Computed values

r²SCAN predicts that ordered Au3In0.75Ga0.25 (P4/mmm) has an average volume of gold atoms by Bader partitioning of 19.2 Å^3, an average volume of indium atoms by Bader partitioning of 15.4 Å^3 and an average volume of gallium atoms by Bader partitioning of 13.2 Å^3.

r²SCAN+rVV10 gives the 121Sb Mössbauer spectrum of Ag2AlSbTe4 (I-4) a Sb IS vs. InSb of -7.27 mm/s, an eQV_zz(Sb) of 0.66 mm/s, an EFG tensor eigenvalue Vzz for Sb of -1.51 ×10²¹ V/m² and an EFG asymmetry parameter η at the Sb site of 0.00.

r²SCAN gives MgRhPdAl (F-43m) a partial DOS of Rh 4d states at EF per eV and Rh atom of 0.52, a partial DOS of Pd 4d states at EF per eV and Pd atom of 0.29 and a partial DOS of Al 3p states at EF per eV and Al atom of 0.43.

r²SCAN gives Co2Ni (Immm) an average volume of cobalt atoms by Bader partitioning of 10.6 Å^3 and an average volume of nickel atoms by Bader partitioning of 10.8 Å^3.